| Compound | Symmetry | Functional | Remark | Result |
|---|---|---|---|---|
| InAlSb2 | R3m | MACE-MPA-0 (machine-learned potential) | without LO-TO splitting | top zone-centre optical mode 289 cm^-1 |
| trigonal ScTiN₂ | P-3m1 | GGA-PBEsol | - | density of states N(E) averaged over approximately E_F ± 0.4 eV 0.258 states/eV per atom; configurational energy (P3m1 ordering taken as zero) 12.98 meV atom⁻¹ |